{"formula": "triclinic CuUF6", "sg": "#2", "xc": "r2SCAN+U", "energy of formation [eV/atom]": -3.14}
{"formula": "monoclinic Y2ScIn", "sg": "#11", "xc": "DFT-r2SCAN", "energy of formation [eV/atom]": -0.33}
{"formula": "Zr4AsN2S", "sg": "P-6m2", "xc": "DFT-r2SCAN", "energy of formation [eV/atom]": -1.68}
{"formula": "tetragonal Na6AuBr8", "sg": "#139", "xc": "r2SCAN+rVV10", "energy of formation [eV/atom]": -1.44}
{"formula": "orthorhombic SrCu2Ga2Al", "sg": "#63", "xc": "DFT-r2SCAN", "energy of formation [eV/atom]": -0.37}
{"formula": "Ba(OH)F", "sg": "Pmn21", "xc": "DFT-r2SCAN", "energy of formation [eV/atom]": -2.72}
{"formula": "tetragonal Sr2Pt4Ga3Ge", "sg": "#115", "xc": "DFT-r2SCAN", "energy of formation [eV/atom]": -0.91}
{"formula": "orthorhombic CaCoIr", "sg": "#74", "xc": "DFT-r2SCAN", "energy of formation [eV/atom]": -0.27}
{"formula": "monoclinic Ag5Al3", "sg": "#12", "xc": "DFT-r2SCAN", "energy of formation [eV/atom]": -0.03}
{"formula": "monoclinic K2CrO3(SO4)", "sg": "#14", "xc": "DFT-r2SCAN", "energy of formation [eV/atom]": -1.93}
{"formula": "K2OsO2(OH)4", "sg": "I4/mmm", "xc": "DFT-r2SCAN", "energy of formation [eV/atom]": -1.08}
{"formula": "tetragonal La5AuZn2", "sg": "#140", "xc": "DFT-r2SCAN", "energy of formation [eV/atom]": -0.37}
{"formula": "Cs2V4O9", "sg": "I-42d", "xc": "r2SCAN+U", "energy of formation [eV/atom]": -2.49}
{"formula": "tetragonal MgInAlO4", "sg": "#91", "xc": "DFT-r2SCAN", "energy of formation [eV/atom]": -2.64}
{"formula": "orthorhombic Fe3NiB2", "sg": "#42", "xc": "DFT-r2SCAN", "energy of formation [eV/atom]": -0.23}
{"formula": "Na4ThSe4", "sg": "C2/m", "xc": "r2SCAN+rVV10", "energy of formation [eV/atom]": -1.54}
{"formula": "orthorhombic LaSi3", "sg": "#63", "xc": "DFT-r2SCAN", "energy of formation [eV/atom]": -0.31}
{"formula": "K2Cl3F6", "sg": "P-1", "xc": "DFT-r2SCAN", "energy of formation [eV/atom]": -1.48}
{"formula": "hexagonal Sr2NiAuP2", "sg": "#187", "xc": "DFT-r2SCAN", "energy of formation [eV/atom]": -0.96}
{"formula": "trigonal Sr2PdSn6", "sg": "#164", "xc": "DFT-r2SCAN", "energy of formation [eV/atom]": -0.48}
{"formula": "Sr2Rh2Sn3", "sg": "C2/m", "xc": "DFT-r2SCAN", "energy of formation [eV/atom]": -0.64}
{"formula": "Ni3Co3Te8", "sg": "R-3m", "xc": "DFT-r2SCAN", "energy of formation [eV/atom]": -0.20}
{"formula": "Tl2WOCl5", "sg": "I4mm", "xc": "r2SCAN+U+rVV10", "energy of formation [eV/atom]": -1.29}
{"formula": "tetragonal LaAl3Ge", "sg": "#107", "xc": "DFT-r2SCAN", "energy of formation [eV/atom]": -0.43}